formula	case	theory	remark	result
gaseous c-C5F8	name: octafluorocyclopentene	binary-encounter-Bethe (BEB) theory on G0W0 levels//ωB97X-D3(BJ)	this method missed its lab check	maximum of the total ionization cross section σ_ion(E) for electron collisions 16.3 Å²
gaseous SnH2(NMe3)	name: dihydrido(trimethylamine)tin	binary-encounter-Bethe (BEB) theory on G0W0 levels//ωB97X-D3(BJ)	this method missed its lab check	maximum of the total ionization cross section σ_ion(E) for electron collisions 17.2 Å²
gaseous BCl2(NHMe)	name: dichloro(methylamino)borane	binary-encounter-Bethe (BEB) theory on G0W0 levels//ωB97X-D3(BJ)	this method missed its lab check	maximum of the total ionization cross section σ_ion(E) for electron collisions 13.8 Å²
gaseous YCl3(NMe3)	name: trichloro(trimethylamine)yttrium	binary-encounter-Bethe (BEB) theory on Hartree-Fock orbitals with an ωB97M-V threshold	not checked against measurements	maximum of the total ionization cross section σ_ion(E) for electron collisions 22.6 Å²; electron impact energy at maximum σ_ion 74 eV
gaseous HfH3(SH)	name: trihydrido(sulfanyl)hafnium	binary-encounter-Bethe (BEB) theory on G0W0 levels//ωB97X-D3(BJ)	not checked against measurements	maximum of the total ionization cross section σ_ion(E) for electron collisions 10.5 Å²; electron impact energy at maximum σ_ion 60 eV
gaseous BCl(OH)2	name: chlorodihydroxyborane	binary-encounter-Bethe (BEB) theory on Hartree-Fock orbitals with an ωB97M-V threshold	this method missed its lab check	maximum of the total ionization cross section σ_ion(E) for electron collisions 7.66 Å²
gaseous Sn(OH)(iPr-amd)	name: (N,N'-diisopropylacetamidinato)(hydroxo)tin	binary-encounter-Bethe (BEB) theory on Hartree-Fock orbitals with an ωB97M-V threshold	this method missed its lab check	maximum of the total ionization cross section σ_ion(E) for electron collisions 29.3 Å²
gaseous TeS	name: tellurium monosulfide	binary-encounter-Bethe (BEB) theory on Hartree-Fock orbitals with an ωB97M-V threshold	this method missed its lab check	maximum of the total ionization cross section σ_ion(E) for electron collisions 9.17 Å²
gaseous ZnEtCl	name: chloro(ethyl)zinc	binary-encounter-Bethe (BEB) theory on G0W0 levels//ωB97X-D3(BJ)	this method missed its lab check	maximum of the total ionization cross section σ_ion(E) for electron collisions 12.3 Å²
gaseous W(O)H	name: hydridooxotungsten	binary-encounter-Bethe (BEB) theory on G0W0 levels//ωB97X-D3(BJ)	not checked against measurements	maximum of the total ionization cross section σ_ion(E) for electron collisions 7.75 Å²; electron impact energy at maximum σ_ion 72 eV
gaseous GaH2(SMe)	name: dihydrido(methanethiolato)gallium	binary-encounter-Bethe (BEB) theory on Hartree-Fock orbitals with an ωB97M-V threshold	this method missed its lab check	maximum of the total ionization cross section σ_ion(E) for electron collisions 10.4 Å²
gaseous Te(SiH3)Cl	name: chloro(silyl)tellurium	binary-encounter-Bethe (BEB) theory on Hartree-Fock orbitals with an ωB97M-V threshold	this method missed its lab check	maximum of the total ionization cross section σ_ion(E) for electron collisions 12.6 Å²
gaseous Sc(vinyl)Cl2	name: dichloro(vinyl)scandium	binary-encounter-Bethe (BEB) theory on G0W0 levels//ωB97X-D3(BJ)	not checked against measurements	maximum of the total ionization cross section σ_ion(E) for electron collisions 15.6 Å²; electron impact energy at maximum σ_ion 70 eV
gaseous Ta(O)Me3	name: trimethyloxotantalum	binary-encounter-Bethe (BEB) theory on G0W0 levels//ωB97X-D3(BJ)	not checked against measurements	maximum of the total ionization cross section σ_ion(E) for electron collisions 16.4 Å²; electron impact energy at maximum σ_ion 74 eV
gaseous W(C2H4)(CO)4	name: tetracarbonyl(ethylene)tungsten	binary-encounter-Bethe (BEB) theory on G0W0 levels//ωB97X-D3(BJ)	not checked against measurements	maximum of the total ionization cross section σ_ion(E) for electron collisions 23.9 Å²; electron impact energy at maximum σ_ion 80 eV
gaseous CBr2I	name: dibromoiodomethyl radical	binary-encounter-Bethe (BEB) theory on G0W0 levels//ωB97X-D3(BJ)	this method missed its lab check	maximum of the total ionization cross section σ_ion(E) for electron collisions 15.9 Å²
gaseous As(iPr)3	name: triisopropylarsine	binary-encounter-Bethe (BEB) theory on G0W0 levels//ωB97X-D3(BJ)	this method missed its lab check	maximum of the total ionization cross section σ_ion(E) for electron collisions 31.9 Å²
gaseous Si2H5(NiPr2)	name: (diisopropylamino)disilane	binary-encounter-Bethe (BEB) theory on G0W0 levels//ωB97X-D3(BJ)	this method missed its lab check	maximum of the total ionization cross section σ_ion(E) for electron collisions 28.8 Å²
gaseous i-C3F7	name: heptafluoroisopropyl radical	binary-encounter-Bethe (BEB) theory on G0W0 levels//ωB97X-D3(BJ)	this method missed its lab check	maximum of the total ionization cross section σ_ion(E) for electron collisions 12.3 Å²
gaseous Pb(OH)3	name: trihydroxolead	binary-encounter-Bethe (BEB) theory on Hartree-Fock orbitals with an ωB97M-V threshold	this method missed its lab check; too low, as an outer core shell is left out	maximum of the total ionization cross section σ_ion(E) for electron collisions 8.61 Å²
gaseous SeH(OMe)	name: hydrido(methoxo)selenium	binary-encounter-Bethe (BEB) theory on G0W0 levels//ωB97X-D3(BJ)	this method missed its lab check	maximum of the total ionization cross section σ_ion(E) for electron collisions 9.38 Å²
gaseous MnCp(CO)(NH3)	name: ammine(carbonyl)(cyclopentadienyl)manganese	binary-encounter-Bethe (BEB) theory on G0W0 levels//ωB97X-D3(BJ)	not checked against measurements; a ground state's spin is unsure	maximum of the total ionization cross section σ_ion(E) for electron collisions 24.4 Å²; electron impact energy at maximum σ_ion 78 eV
gaseous AlMe(NH2)2	name: diamido(methyl)aluminium	binary-encounter-Bethe (BEB) theory on Hartree-Fock orbitals with an ωB97M-V threshold	this method missed its lab check	maximum of the total ionization cross section σ_ion(E) for electron collisions 11.1 Å²
gaseous YH(NEtMe)2	name: bis(ethylmethylamido)hydridoyttrium	binary-encounter-Bethe (BEB) theory on G0W0 levels//ωB97X-D3(BJ)	not checked against measurements	maximum of the total ionization cross section σ_ion(E) for electron collisions 29.3 Å²; electron impact energy at maximum σ_ion 70 eV